{"formula": "La2Ni4CuGe3", "sg": "#99", "xc": "r2SCAN meta-GGA", "atomic volume [Å³ per atom]": 17.1}
{"formula": "Cd2SbI", "sg": "#33", "xc": "r2SCAN+rVV10", "calculated density [g/cm³]": 5.30, "ΔE vs. competing phases [meV per atom]": 46, "atomization energy per atom [eV/atom]": 1.98}
{"formula": "Nd2TcN3", "sg": "#71", "xc": "r2SCAN meta-GGA", "formation energy per atom [eV/atom]": -1.18}
{"formula": "Pb7SnTe8", "sg": "#225", "xc": "r2SCAN+rVV10", "formation energy per atom [eV/atom]": -0.46}
{"formula": "Ho2MgGe2", "sg": "#127", "case": "(100) surface", "xc": "r2SCAN meta-GGA", "remark": "on (100)", "energy barrier for dissociating gaseous CO2 on the surface (r²SCAN) [eV]": 0.00}
{"formula": "Ca2FeAlO5", "sg": "Ima2", "case": "neutral Al vacancy", "xc": "r2SCAN meta-GGA", "vacancy-induced Δμ_tot [μB]": 1}
{"formula": "NaOCN", "sg": "R3m", "case": "(01-12) surface", "xc": "r2SCAN meta-GGA", "specific surface energy [J/m2]": 0.20}
{"formula": "NbO(AsO4)", "sg": "P4/n", "xc": "G₀W₀@r2SCAN", "computed Eg (G0W0) [eV]": 5.35}
{"formula": "Fe3IrSi4", "sg": "#146", "xc": "r2SCAN meta-GGA", "B0 [GPa]": 195}
{"formula": "ordered Mg0.4Cd0.2Zn0.4Se", "sg": "#44", "case": "neutral vacant Se site", "xc": "r2SCAN+rVV10", "vacancy-induced Δμ_tot [μB]": 0.00}
{"formula": "NbV", "sg": "Pm-3m", "xc": "r2SCAN meta-GGA", "magnetization M [μB per atom]": 0.00}
{"formula": "AgPb4O4Cl", "sg": "P4/n", "xc": "r2SCAN+rVV10", "B0 [GPa]": 24}
{"formula": "La2IrO6", "sg": "P21/c", "xc": "r2SCAN meta-GGA", "calculated density [g/cm³]": 7.12, "ΔE vs. competing phases [meV per atom]": -31, "atomization energy per atom [eV/atom]": 6.03}
{"formula": "ScRuAl", "sg": "I4mm", "case": "(105) surface", "xc": "r2SCAN meta-GGA", "specific surface energy [J/m2]": 1.82}
{"formula": "InI", "sg": "Cmcm", "case": "(010) surface", "xc": "band alignment in G0W0 (on r2SCAN's bands)", "remark": "about 0.3 eV more on a face of like energy", "IP (G0W0) [eV]": 5.63, "G0W0 electron affinity of the most stable surface [eV]": 3.52}
{"formula": "cubic BaSnO3", "sg": "Pm-3m", "xc": "r2SCAN+rVV10", "CB to CB+1 separation ΔE at the CBM k-point [eV]": 3.85, "closest approach in energy of the top valence band to the next lower band around the VBM [eV]": 0.00, "effective hole mass mh* along the direction of smallest mass [m₀]": 1.92, "largest principal effective mass of holes [m₀]": 1.92, "depth of the highest opposite-spin valence state below the valence band maximum [eV]": 0.00, "vertical energy spacing from the valence band edge to the next band below [eV]": 0.00}